Formula  Symmetry  System  Theory  Remark  Hole conductivity effective mass (directional harmonic mean) [mₑ]
W2MoS3Se3  Cm  -  DFT (LDA)  -  0.735
Ge₄NF₄Cl  #8  2D sheet, 2-layer-thick film  DFT (LDA)  doubtful  2.200